Calculated properties

## Pt2Te3(0001) on Pr2O2Se(0001)
r²SCAN+rVV10 results
remark: this method failed a lab check: work of separation
work per unit area to separate the interface into two free surfaces: 0.51 J/m²

## CuAl2(110) on PtP2(100)
r²SCAN+rVV10 results
shortest interatomic distance across the interface: 2.36 angstrom
interface dipole: -0.74 eV

## Ag3Mo/amorphous HfO2 stack
r2SCAN results
remark: a learned potential made the glass
vacuum WF of the gate electrode with the dielectric removed: 4.156 eV
W_sep (unrelaxed): 0.735 J/m²

## Ba0.5Pb0.5SnO3/SrZr0.75Hf0.25O3 on Ba0.5Pb0.5SnO3(001)
a dielectric-dependent hybrid with spin–orbit coupling results
ΔEv (Ba0.5Pb0.5SnO3 relative to SrZr0.75Hf0.25O3): 0.378 eV
computed Eg(Ba0.5Pb0.5SnO3): 3.025 eV
computed Eg(SrZr0.75Hf0.25O3): 6.032 eV

## SrBi2Ta2O9(100) covered by ZnGeP2(100)
r²SCAN+rVV10 with HSE06 band edges results
ΔEv (ZnGeP2 relative to SrBi2Ta2O9): 2.82 eV
ΔEc (ZnGeP2 relative to SrBi2Ta2O9): 0.95 eV

## LaNbO4(010) on Si3Ge(112) [diamond structure (110)]
r²SCAN+rVV10 results
work per unit area to separate the interface into two free surfaces: 1.05 J/m²
shortest interatomic distance across the interface: 1.70 angstrom
interface dipole: -1.54 eV

## Immm Li2PdO2(001) on P-3m1 BaMg2Bi2(10-11)
r²SCAN+rVV10 results
work per unit area to separate the interface into two free surfaces: 0.72 J/m²
shortest interatomic distance across the interface: 2.03 angstrom
interface dipole: -1.14 eV

## cubic GaN(110) covered by cubic ZnS(110)
r²SCAN+rVV10 with HSE06 band edges results
ΔEv (ZnS relative to GaN): 0.34 eV
ΔEc (ZnS relative to GaN): 0.74 eV

## Co3Os/amorphous SiO2 stack
r²SCAN with HSE06 band edges results
remark: a learned potential made the glass; doubtful
hole Schottky barrier: 4.96 eV

## InGaSb2(001) [zincblende (100)] covered by ZnSnSb2(100), lattice match 3
r²SCAN+rVV10 results
remark: not checked against measurements
ΔEv (ZnSnSb2 relative to InGaSb2): 0.05 eV
ΔEc (ZnSnSb2 relative to InGaSb2): 0.25 eV

## monolayer ZrSe2 in contact with Bi(0001)
r²SCAN+rVV10 with HSE06 band edges results
remark: this method failed a lab check: a barrier's change between two contacts, against spectra
electron Schottky barrier: 0.201 eV
hole Schottky barrier: 0.842 eV

## In2O3(110) covered by tetragonal HfO2(100)
r²SCAN+rVV10 with HSE06 band edges results
ΔEv (HfO2 relative to In2O3): 0.08 eV
ΔEc (HfO2 relative to In2O3): 3.79 eV